Simulation summary

gallium selenide, 2D form | PET-MAD-S 1.6 (machine-learned potential) | average in-plane Young's modulus of the sheet: 73.23 N/m
Mo4SeS3Te4, 2D form | PET-OMat-S (machine-learned potential) | average in-plane Young's modulus of the sheet: 88.92 N/m
Ga6TeSe5, 2D form | DFT (PBEsol) | average in-plane Young's modulus of the sheet: 68.42 N/m
Si5C3, 2D form | DFT-LDA | average in-plane Young's modulus of the sheet: 127.3 N/m